Computed values

Within r²SCAN, IrCoGe (P4/nmm, #129) is found to have a cell volume per atom of 13 Å³ per atom.

NiPtAl4 (Pmmn) (2 + 2 superlattice) was studied in MACE-MPA-0 (machine-learned potential), where its polycrystalline shear modulus in the Voigt-Reuss-Hill approximation equals 41.09 GPa, its Young's modulus E in the Hill approximation equals 109.5 GPa, its Poisson's ratio (Voigt–Reuss–Hill average) equals 0.333, its polycrystalline longitudinal sound velocity equals 5.176 km s⁻¹, its S-wave velocity of the polycrystalline material equals 2.593 km s⁻¹ and its ΘD (elastic) equals 341.0 K.

Within r²SCAN, YNi2B2C (I4/mmm) is found to have a cell volume per atom of 11 Å³ per atom.

ordered CaAl2Sn0.5Ge0.5 (Cmmm, #65) was studied in PET-OMAD-S (machine-learned potential), where its ΔEf equals -0.3 eV atom⁻¹.